| formula | space group | case | theory | defect formation enthalpy ΔH_f [eV] |
|---|---|---|---|---|
| CoAl2 | P4/mmm, No. 123 | N_i^×, aluminum-rich, 24 atoms/cell | r2SCAN meta-GGA | -0.2 |
| Fe3GaGe2 | P6/mmm | neutral B interstitial, 36-atom cell, from the pure elements | r2SCAN meta-GGA | 2.2 |
| ZrSnPt2S8 | P-3m1, No. 164 | Pt_S^× (site 2 of 4), 36-atom cell, μ_i = μ_i(pure element) | r2SCAN+D3(BJ) | 1.4 |
| Ga4P3As | Pm, No. 6 | As_i^×, 32-atom cell, μ_i = μ_i(pure element) | SevenNet-l3i5 (machine-learned potential) | 3.0 |